Simulation summary

| Crystal | Symmetry | Theory | Result |
|---|---|---|---|
| NaTaB2O6 | R-3 | r²SCAN | effective hole mass parallel to the ab plane 1.6 m_e |
| K5HCl4 | Immm | r²SCAN+rVV10 | hole effective mass along [100] 3.1 m_e; effective mass of holes in the b direction 3.8 m_e |
| rubidium potassium silver chloride Rb3K4AgCl8 | C2/m | r²SCAN+rVV10 | hole effective mass along the c axis 7.2 m_e; effective mass of holes in the b direction 17 m_e |
| Tl2FeSe2O6 | C2/m | r²SCAN+U+rVV10 | hole effective mass along [100] 9.8 m_e; effective mass of holes in the b direction 18 m_e |
| Cs3BiO4 | Imm2 | r²SCAN+rVV10 | hole effective mass along [100] 6.7 m_e; effective mass of holes in the b direction 7.7 m_e; hole effective mass along the c axis 14 m_e |
| magnesium zinc oxide MgZn2O3 | Cc | r²SCAN | hole effective mass at 5° from the normal to the ab plane 1.4 m_e; effective mass of holes in the b direction 3.2 m_e; hole eff. mass (5° from a) 3.2 m_e |
| cesium yttrium neptunium selenide Cs3YNp2Se6 | C2/m | r²SCAN+rVV10 | hole eff. mass (11° from a) 0.60 m_e; hole effective mass at 11° from the normal to the ab plane 3.8 m_e; effective mass of holes in the b direction 4.3 m_e |
| cesium lanthanum manganese chloride CsLaMnCl6 | P312 | r²SCAN+U+rVV10 | effective hole mass parallel to the ab plane 19 m_e; hole effective mass along the c axis 15 m_e |